DFT results

amorphous Nb2O5 network, reaction Nb-O + CH3OH → Nb-OCH3 + H-O of one molecule with one Nb-O bond, at one 3.39 Å bond picked for a low transition state, with the attacked Nb bonded to 5 O, and the leaving O to 2 Nb at angles of 113° and 134° to the bond; r2SCAN+rVV10 (remark: barely checked against measurements; a learned potential made the glass; other bonds change too; probably about 0.2 eV too low, to judge by coupled cluster on molecules; the search is unsure in glasses with a metal; the attacked bond doesn't fully break); E_act with respect to the molecule's most favorable state next to the bond 0.28 eV
clean TiN(100), ordered monolayer of the phosphonic acid C18H39O3P (R-PO(OH)2 → RPO3H* + ½ H2, R = octadecyl); optB88-vdW on rev-vdW-DF2 geometries (remark: this kind of calculation missed its lab check); SAM packing density with the lowest energy per adsorbate (3.2 vs 3.74 vs 4.48) 4.48 molecules/nm²
HCOOH* → CHOH* + O* step on the (111) facet of Rh precovered with 1.3 hfac per nm², 1.57 nm² cell, hfac: hexafluoroacetylacetonate; optB88-vdW//rev-vdW-DF2 (remark: not checked against measurements); reaction energy relative to isolated adsorbed species, without coadsorbate interactions 0.23 eV
4-atom In cluster on CH3-terminated Si(111), with one CH3 per top-layer Si atom, lowest form found, unreacted with the surface; r2SCAN+rVV10 (remark: this method missed its lab check); −E_form per atom of the adsorbed cluster, relative to isolated adatoms (positive = stable) 1.16 eV; ΔE for detaching one adatom to infinite separation on the surface 1.90 eV; binding energy per atom relative to free atoms (positive = bound) 1.43 eV; binding energy relative to separate adsorbed clusters of 2 and 2 atoms (positive if bound) 1.98 eV